Computed values

## Langmuir–Hinshelwood step cyclo[CH(O)CH₂CH₂CHCHCH](a) + O(a) → cyclo[CH(O)CH₂CHCHCHCH](a) + OH(a) over Ru(101̄5)
harmonic transition-state theory on rev-vdW-DF2 results
remark: this method missed its lab check on barriers
log10 k_fwd (s⁻¹ per site, unit coverages) at 200 °C: -0.3
log10 k_fwd (s⁻¹ per site, unit coverages) at 300 °C: 2.1
log10 k_fwd (s⁻¹ per site, unit coverages) at 400 °C: 3.7
log10 of the reverse rate constant in s⁻¹ at 300 °C, per site at unit coverages: 0.8

## the reaction MoBr4* → MoBr3* + Br* on Mo(110) precovered with 5.3 Br per nm², 1.12 nm² cell
harmonic transition-state theory on RPBE//rev-vdW-DF2 results
remark: it may split as it lands; the barrier may be too high, as the path starts above the reactants' lowest state; no saddle, and the path may rise further
log₁₀ of the forward rate constant k_f (s⁻¹) at 200 °C: 8.7
log₁₀ of the forward rate constant k_f (s⁻¹) at 300 °C: 9.4
log₁₀ of the forward rate constant k_f (s⁻¹) at 400 °C: 9.9

## N₂H₄* → NH₂NH* + H* on Rh(111) already carrying 4.0 × 10¹⁴ NH/cm², slab cell with a surface area of 1.01 nm²
harmonic transition-state theory on optB88-vdW//rev-vdW-DF2 results
remark: the same calculation in rev-vdW-DF2 missed its lab check on clean surfaces' barriers
log₁₀ of the forward rate constant k_f (s⁻¹) at 200 °C: 4.7
log₁₀ of the forward rate constant k_f (s⁻¹) at 300 °C: 6.0
log₁₀ of the forward rate constant k_f (s⁻¹) at 400 °C: 6.9
log10 of the reverse rate constant in s⁻¹ at 300 °C, per site at unit coverages: 5.1

## the reaction (EtCp)* + O* → cyclo[C(CHCH3)CHCHCHCH]* + OH* on Ir(211)
harmonic transition-state theory on r2SCAN+rVV10//rev-vdW-DF2 results
remark: the same calculation in rev-vdW-DF2 missed its lab check on barriers
log10 k_fwd (s⁻¹ per site, unit coverages) at 200 °C: -4.3
log10 k_fwd (s⁻¹ per site, unit coverages) at 300 °C: -1.3
log10 k_fwd (s⁻¹ per site, unit coverages) at 400 °C: 0.8
log10 of the reverse rate constant in s⁻¹ at 300 °C, per site at unit coverages: -4.5